DFT results

Within BEEF-vdW, HfTiNi₂Cu₂In₂ (P-4m2, tetragonal) (P-4m2 order with 33% unlike pairs) (remark: doubtful: it includes the strain energy of another functional's geometry) is found to have an energy relative to the P-4m2 order with 100% unlike pairs of 59.91 meV/atom.
ZrTiPd₂Si₂ (P-4m2, tetragonal) (P-4m2 order with 33% unlike pairs) was studied in PET-OMat-S (machine-learned potential), where its energy relative to the P-4m2 order with 100% unlike pairs equals 477.9 meV/atom.